Simulation summary

## In₂Rh₃Nb (P4/mmm)
r²SCAN results
G: 74.6 GPa
modulus of elasticity in tension: 198 GPa
Poisson coefficient: 0.32
theoretical density: 10.8 g/cm^3
bulk modulus under hydrostatic loading: 187 GPa
universal anisotropy index (5G_V/GR + KV/KR − 6): 0.33